Formula & Theory & Remark & Hole Schottky barrier [eV] \\
\hline
Al$_{2}$O$_{3}$ with a Sn$_{3}$Ti overlayer & r²SCAN with HSE06 band edges & a learned potential made the glass; doubtful & 4.22 \\
Al$_{2}$O$_{3}$ with an Ag$_{3}$Hf overlayer & r²SCAN with HSE06 band edges & a learned potential made the glass; doubtful & 4.44 \\